Simulation summary

With r²SCAN, we obtain for Sc3ZnAl2 (space group P4/mmm) a density of states within about 0.2 eV of the Fermi energy of 0.501 states/eV per atom, a ħω_p (directional average) of 3.428 eV, a ħω_p,ab of 3.708 eV, a c-axis Drude plasma frequency of 2.786 eV, a ⟨ρλ⟩ (orientational average) of 18.73 10⁻¹⁶ Ω m² and a ρ_0λ within the basal plane of 16.03 10⁻¹⁶ Ω m².

With HSE, we obtain for W3P (space group Pm-3n, #223) a density of states within about 0.2 eV of the Fermi energy of 0.555 states/eV per atom.

Calculations on Ir2W (space group Cmcm, #63) with HISS yield a density of states within about 0.2 eV of the Fermi energy of 0.386 states/eV per atom.

Calculations on Cu3Ag2Ta (space group P4mm, #99) (at 4 GPa) with GGA-PBEsol yield a density of states within about 0.2 eV of the Fermi energy of 0.501 states/eV per atom.

With HSE12s+SOC, we obtain for MoNbW8 (space group P-1, #2) ((001)-plane biaxial strain: -3%) a density of states within about 0.2 eV of the Fermi energy of 0.316 states/eV per atom, an elastic strain energy of 53.28 meV atom⁻¹ and an average in-plane stress (tensile positive) of -18.43 GPa.

Calculations on W (space group P6/mmm, #191) with N12-SX yield a density of states within about 0.2 eV of the Fermi energy of 0.868 states/eV per atom and an average Fermi velocity of 5.368 10⁵ m/s.

With GGA-PBEsol, we obtain for HgGa3Ti4 (space group I4/mmm, #139) (same cell size and shape as Ti4Cu3Hg) a density of states within about 0.2 eV of the Fermi energy of 0.724 states/eV per atom.

With r²SCAN+SOC, we obtain for A15 SnMo3 ((110)-plane biaxial strain: +1.6%) a density of states within about 0.2 eV of the Fermi energy of 0.577 states/eV per atom, an elastic strain energy of 10.19 meV atom⁻¹ and an average in-plane stress (tensile positive) of 6.023 GPa.

With DFT-LDA, we obtain for ScCu3 (space group I4/mmm, #139) a density of states within about 0.2 eV of the Fermi energy of 0.455 states/eV per atom and an average Fermi velocity of 4.977 10⁵ m/s.

With rVV10, we obtain for Nb3Te2 (space group I4/mmm) (-2% biaxial strain in the (001) plane) a density of states within about 0.2 eV of the Fermi energy of 0.495 states/eV per atom, an elastic strain energy of 14.40 meV atom⁻¹ and an average in-plane stress (tensile positive) of -5.089 GPa.

With HSE, we obtain for VCrPt4 (space group Pmmm) (+1.5% uniaxial strain along [010]) a density of states within about 0.2 eV of the Fermi energy of 0.518 states/eV per atom and a spin polarisation near the Fermi level of 22.87 %.

With TASK, we obtain for ZnTi2Ge3 (space group Amm2, #38) a density of states within about 0.2 eV of the Fermi energy of 0.440 states/eV per atom.

Calculations on Pd5Pt3 (space group R-3m, #166) with r²SCAN yield a density of states within about 0.2 eV of the Fermi energy of 1.907 states/eV per atom.

Calculations on VAl (space group Cmmm) with vdW-DF-cx yield a density of states within about 0.2 eV of the Fermi energy of 0.618 states/eV per atom and an average Fermi velocity of 3.727 10⁵ m/s.

Calculations on Sn4Co2Pd (space group R-3m, #166) with r²SCAN yield a density of states within about 0.2 eV of the Fermi energy of 0.567 states/eV per atom.

Calculations on Sn2Rh (space group Fm-3m, #225) ((001)-plane biaxial strain: -1%) with HISS yield a density of states within about 0.2 eV of the Fermi energy of 0.287 states/eV per atom, an average Fermi velocity of 10.54 10⁵ m/s, an elastic strain energy of 2.513 meV atom⁻¹ and an average in-plane stress (tensile positive) of -1.854 GPa.

Calculations on PtRh2Cu3 (space group P3m1, #156) with WC yield a density of states within about 0.2 eV of the Fermi energy of 1.200 states/eV per atom.

With HSE, we obtain for Ru3MoSi2 (space group P4/mmm, #123) a density of states within about 0.2 eV of the Fermi energy of 0.273 states/eV per atom.

Calculations on Al2RhPt3Y2 (space group P3m1, #156) with HSE yield a density of states within about 0.2 eV of the Fermi energy of 0.457 states/eV per atom.

Calculations on hcp Ni (space group P63/mmc) with BLYP yield a density of states within about 0.2 eV of the Fermi energy of 2.182 states/eV per atom, an average Fermi velocity of 1.835 10⁵ m/s, a spin polarisation near the Fermi level of -84.38 % and a largest atomic spin magnetic moment of 0.652 μ_B. As measured, Ni (fcc, Fm-3m) has an ordered moment of 0.6 μB (for Ni, 0 K, neutron diffraction).

With HISS+SOC, we obtain for SnIn2Au (space group I-4m2, #119) a density of states within about 0.2 eV of the Fermi energy of 0.367 states/eV per atom and an average Fermi velocity of 13.37 10⁵ m/s.

Calculations on SnAgPd2 (space group P4/mmm, #123) (same cell size and shape as Au2AgSn) with GGA-PBEsol yield a density of states within about 0.2 eV of the Fermi energy of 0.422 states/eV per atom.

With HSE, we obtain for GaCa3O (space group Pm-3m, #221) a density of states within about 0.2 eV of the Fermi energy of 0.375 states/eV per atom.

Calculations on TiP-type ZrAs (space group P6_3/mmc, #194) ([11-20], [0001] shear strain component = +3.6%) with HSE12 yield a density of states within about 0.2 eV of the Fermi energy of 0.232 states/eV per atom.

With OFR2, we obtain for Ca2AgCd (space group Fm-3m) a density of states within about 0.2 eV of the Fermi energy of 0.773 states/eV per atom and an average Fermi velocity of 6.110 10⁵ m/s.

With r²SCAN, we obtain for Zr4CN3 (space group R-3m, #166) ([0001], [1-100] shear strain component = +3%) a density of states within about 0.2 eV of the Fermi energy of 0.292 states/eV per atom, an elastic strain energy of 6.219 meV atom⁻¹ and a τ_shear of 5.396 GPa.

With WC, we obtain for Mo4TiSc (space group F-43m, #216) (same cell size and shape as ScHfMo4) a density of states within about 0.2 eV of the Fermi energy of 0.831 states/eV per atom.

With r²SCAN+SOC, we obtain for PtNi2Al (space group I-4m2) a density of states within about 0.2 eV of the Fermi energy of 0.946 states/eV per atom, a largest atomic spin magnetic moment of 0.520 μ_B and a largest orbital moment magnitude on any atom of 0.046 μ_B.

Calculations on VPd2Au (space group P4/mmm) (on the lattice of VPd2Cu) with r²SCAN yield a density of states within about 0.2 eV of the Fermi energy of 0.796 states/eV per atom and an average Fermi velocity of 3.926 10⁵ m/s.

With optB88-vdW, we obtain for rock-salt HfN (space group Fm-3m, #225) ([110], [001] shear strain component = +1.8%) a density of states within about 0.2 eV of the Fermi energy of 0.305 states/eV per atom, an average Fermi velocity of 10.75 10⁵ m/s, an elastic strain energy of 1.353 meV atom⁻¹ and a τ_shear of 2.117 GPa.

Calculations on MnNb (space group Pm-3m, #221) with LAK yield a density of states within about 0.2 eV of the Fermi energy of 0.274 states/eV per atom and an average Fermi velocity of 6.792 10⁵ m/s.

Calculations on Ti3Ru4Al (space group Pmmm) with DFT-LDA yield a density of states within about 0.2 eV of the Fermi energy of 0.373 states/eV per atom.